Computed values

Q: What does r2SCAN+rVV10 give for orthorhombic Zr₂HfN in Cmc2₁?
A: The volume per atom is 17.8 A^3/atom.

Q: What does r2SCAN give for monoclinic Ta₃Gd₁₂AsO₂₈ in C2/m?
A: The elastic shear modulus is 83 GPa and the Young's modulus E is 209 GPa.